Computed values

## K2Pd2CoS4 in Fmmm
HSE results
largest on-site spin moment: 1.086 Bohr magnetons

## tusionite (MnB2SnO6)
OFR2 results
largest on-site spin moment: 4.538 Bohr magnetons